{"formula": "ScCu₉In₂", "sg": "C2/m", "case": "neutral interstitial hydrogen atom (Hᵢ), 36-atom cell, from the pure elements", "xc": "HSE06", "remark": "doubtful: it includes the strain energy of another functional's geometry", "energy of formation [eV]": 0.11}